Simulation summary

transition-state theory on HSE06-D3(BJ)//r2SCAN+rVV10 run on Si(110)-H surface, reaction GeH2(g) + H* → GeH3* (insertion in a surface bond) at a surface Si atom, 1.25 nm² cell (remark: not checked against measurements) finished: base-10 logarithm of the rate constant (s⁻¹) at 400 °C, with the adsorbed state as the initial state = 11.4, base-10 logarithm of the rate constant (s⁻¹) at 600 °C, with the adsorbed state as the initial state = 11.7, base-10 logarithm of the rate constant (s⁻¹) at 800 °C, with the adsorbed state as the initial state = 11.9, base-10 logarithm of the rate constant (s⁻¹) at 1000 °C, with the adsorbed state as the initial state = 12.1